Calculated properties

pyrochlore-type In$_{2}$Si$_{2}$O$_{7}$; SevenNet-0 (machine-learned potential); longitudinal speed of sound in a polycrystal: 7.549 km/s; transverse speed of sound in a polycrystal: 3.748 km/s; elastic Debye temperature: 583.5 K
CaMg$_{2}$Hg$_{3}$O$_{6}$ [C2/m, #12]; HSE06; longitudinal speed of sound in a polycrystal: 4.133 km/s; transverse speed of sound in a polycrystal: 1.922 km/s; elastic Debye temperature: 263.4 K
V$_{5}$W$_{3}$Pd$_{4}$ [I4mm, #107]; PBEsol; longitudinal speed of sound in a polycrystal: 4.718 km/s; transverse speed of sound in a polycrystal: 1.597 km/s; elastic Debye temperature: 223.2 K
MnGa$_{12}$ [Im$\bar{3}$, #204]; MACE-MPA-0 (machine-learned potential); longitudinal speed of sound in a polycrystal: 3.416 km/s; transverse speed of sound in a polycrystal: 1.697 km/s; elastic Debye temperature: 218.0 K
La$_{2}$Y$_{2}$PtCu$_{3}$ [Pmm2, #25]; PBEsol; longitudinal speed of sound in a polycrystal: 3.569 km/s; transverse speed of sound in a polycrystal: 1.644 km/s; elastic Debye temperature: 195.1 K
LaCo2SiN [Cmcm]; r2SCAN; longitudinal speed of sound in a polycrystal: 6.090 km/s; transverse speed of sound in a polycrystal: 3.390 km/s; elastic Debye temperature: 466.2 K
ScFeCo$_{2}$Sb$_{2}$ [Pmn2$_{1}$, #31]; r2SCAN; longitudinal speed of sound in a polycrystal: 5.272 km/s; transverse speed of sound in a polycrystal: 2.935 km/s; elastic Debye temperature: 376.6 K
La$_{2}$CeSn$_{3}$Bi$_{6}$ [C2/m, #12]; r2SCAN; longitudinal speed of sound in a polycrystal: 2.815 km/s; transverse speed of sound in a polycrystal: 1.222 km/s; elastic Debye temperature: 132.6 K
Ga$_{4}$AlN$_{2}$AsP$_{2}$ [Pm, #6]; SevenNet-l3i5 (machine-learned potential); longitudinal speed of sound in a polycrystal: 5.422 km/s; transverse speed of sound in a polycrystal: 2.709 km/s; elastic Debye temperature: 348.6 K
In$_{8}$AlGaAs$_{10}$ [Cm, #8]; MACE-MPA-0+D3(BJ) (machine-learned potential); longitudinal speed of sound in a polycrystal: 4.109 km/s; transverse speed of sound in a polycrystal: 2.046 km/s; elastic Debye temperature: 226.6 K
Ga2AlAs3 [C2]; LDA; longitudinal speed of sound in a polycrystal: 5.223 km/s; transverse speed of sound in a polycrystal: 3.001 km/s; elastic Debye temperature: 353.6 K
Co$_{2}$Pt$_{2}$Ni$_{5}$ [C2/m, #12]; r2SCAN; longitudinal speed of sound in a polycrystal: 5.225 km/s; transverse speed of sound in a polycrystal: 2.688 km/s; elastic Debye temperature: 393.7 K
BeCd$_{4}$Se$_{2}$S$_{3}$ [C2, #5]; PBEsol; longitudinal speed of sound in a polycrystal: 4.263 km/s; transverse speed of sound in a polycrystal: 2.079 km/s; elastic Debye temperature: 243.0 K
PtS [Fm$\bar{3}$m, #225]; SevenNet-l3i5 (machine-learned potential); longitudinal speed of sound in a polycrystal: 3.625 km/s; transverse speed of sound in a polycrystal: 1.093 km/s; elastic Debye temperature: 145.5 K
MoIr3Co2 [P-1]; PBEsol; longitudinal speed of sound in a polycrystal: 5.649 km/s; transverse speed of sound in a polycrystal: 3.157 km/s; elastic Debye temperature: 443.8 K
Hf$_{6}$In$_{2}$S [Fm$\bar{3}$m, #225]; PET-OMAD-S+D3(BJ) (machine-learned potential); longitudinal speed of sound in a polycrystal: 3.628 km/s; transverse speed of sound in a polycrystal: 1.706 km/s; elastic Debye temperature: 209.7 K